Computed values

Compound & System & Theory & Remark & Unrelaxed charge transition level from E_VBM, 0 → -1 in the 0 geometry [eV] & Vertical charge transition level below the CBM, charge 0 to -1 [eV] \\
\hline
amorphous HfSiO4 & La on Hf's site, mean over sites & HSE06 hybrid DFT & this method missed its lab check; a learned potential made the glass & 3.53 & 2.44 \\